Calculated properties

compound; symmetry; functional; bulk modulus B [GPa]
HfAl4C4; P-3m1; r2SCAN; 188
Tl2Bi3Te5; R-3m; r2SCAN; 32